Calculated properties

Within OFR2, hexagonal zirconium monosulfide [P6₃/mmc, #194] is found to have a calculated band gap of 0.00 eV. When ZrS (NaCl type, Fm-3m) is measured, the band gap is 0 eV (a metal, no gap).
Within PET-OMat-S+D3(BJ) (machine-learned potential), trigonal MgZnO₂ [P3m1, #156] (1 + 1 superlattice) is found to have a shear modulus (Hill average) of 44.16 GPa, a Young's modulus (Hill average) of 118.6 GPa, a Poisson's ratio (Hill average) of 0.343, a longitudinal speed of sound in a polycrystal of 6.622 km/s, a transverse speed of sound in a polycrystal of 3.240 km/s and an elastic Debye temperature of 473.2 K.
hexagonal RbZnP [P6₃/mmc, #194] was studied in HSE06, where its volume equals 26.6 Å³ per atom.
rhombohedral NbSe₂H [R3m, #160] was studied in DD-r2SCANH, where its calculated band gap equals 1.98 eV.
cubic SbRh₃ [Pm3̄m, #221] was studied in optB88-vdW, where its calculated band gap equals 0.00 eV.
Within r2SCAN, tetragonal BaSrCd₂Bi₂H₂ [P4mm, #99] (1 + 1 superlattice) is found to have a volume of 25.4 Å³ per atom.
rhombohedral Hg₂Cd₂S₂TeSe [R3m, #160] (2 + 2 superlattice) was studied in r2SCAN, where its volume equals 28.9 Å³ per atom.
hexagonal BaAgSb [P6₃/mmc, #194] was studied in r2SCAN, where its bulk modulus equals 44 GPa.